Ni2Te (Cmcm, no. 63), +0.5% biaxial strain in the (010) plane; r²SCAN+rVV10; atomic volume 17.3 Å^3/atom
lead disulfide (PbS2) (Pbcn, no. 60); LAK (remark: doubtful: it includes the strain energy of another functional's geometry); ΔE_f -0.45 eV atom⁻¹
AlGa3GeAs2Se (Cm, no. 8); r²SCAN+D3(BJ)-ATM+SOC (remark: doubtful: it includes the strain energy of another functional's geometry); ΔE_mix vs. I-42m Ga4GeAs2Se and I-42m Al4GeAs2Se 0.612 meV/atom
MgZr2Ir3 (P4/mmm); PET-OMAD-S (machine-learned potential); lowest optical-branch frequency at the BZ center (negative for an imaginary mode) 80.39 cm-1
PbGaAlTe4 (P4/nbm); revTPSS; hole effective mass m_h* harmonically averaged over directions 0.441 m_e
InGa2AsSb2 (P3m1, no. 156), -4.5% biaxial strain in the (10-10) plane; MACE-MPA-0 (machine-learned potential); atomic volume 28.4 Å^3/atom
CdHgS2 (I-42d); r2SCAN meta-GGA; C33 71.46 GPa; C44 24.22 GPa; ν_VRH 0.378; polycrystalline longitudinal sound velocity 3.648 km/s; transverse wave speed c_T in a polycrystalline solid 1.616 km/s; Debye temperature (elastic) 183.7 K
YTi2N3 (P-3m1, no. 164); AM05; density of states N(E) averaged over approximately E_F ± 0.2 eV 0.345 states/eV per atom
CaAg3Ga2 (Cmmm), -1% biaxial strain in the (001) plane; r2SCAN meta-GGA; density of states N(E) averaged over approximately E_F ± 0.2 eV 0.317 states/eV per atom; E_strained − E_unstrained 1.686 meV/atom; mean in-plane normal stress in the tension-positive convention -1.435 GPa
magnesium telluride (MgTe) (F-43m, no. 216), +0.8% uniaxial strain along [001]; r2SCAN meta-GGA; E_strained − E_unstrained 0.173 meV/atom; uniaxial stress (+ tensile, − compressive) 0.194 GPa
ScAlPAs (Cc, no. 9); HSE06 hybrid DFT; ρ 3.032 g/cm3; average nearest-neighbor distance ⟨d_NN⟩ 2.450 Å; unit-cell parameter a 8.355 Å; b lattice parameter 8.361 Å; lattice constant c 6.918 Å; lattice parameter β (conventional cell) 126.3 deg
La2CuGe (Fm-3m); HSE06 hybrid DFT; ΔE_f -0.54 eV atom⁻¹